DFT results

W$_{2}$MoO$_{9}$ (space group P$\bar{3}$m1, No. 164)
functional: r2SCAN meta-GGA
remark: doubtful
hole effective mass m$_{h}$* harmonically averaged over directions: 1.660 mₑ

MgZn3O4 (space group Amm2), -3.6% biaxial strain in the (010) plane, other dimensions held
functional: PBE+D3(BJ)
hole effective mass m$_{h}$* harmonically averaged over directions: 0.706 mₑ
ΔE vs. the undeformed cell: 32.66 meV atom⁻¹
mean in-plane stress (negative in compression): -12.57 GPa

ScNbSe6, sheet
functional: DFT (PBEsol)
E$_{f}$: -0.85 eV per atom

GaAlO3 (space group Cm), +1.6% biaxial strain in the (001) plane, other dimensions held
functional: DFT (PBE)
ΔE vs. the undeformed cell: 5.989 meV atom⁻¹
mean in-plane stress (negative in compression): 6.076 GPa